Simulation summary

GaN, vacancy–boron complex (V_{Ga}–B_{Ga}), charge -1, spin 1, about C1 symmetry, nucleus: Ga with 4 N at 1.93 to 2.00 Å, 2.0 Å from the atom with the most spin by PBEsol on HSE06 geometries -> e²qQ/h for ⁶⁹Ga 13.3 MHz, spin-up minus spin-down electron count in the atom's Voronoi cell -0.002 electrons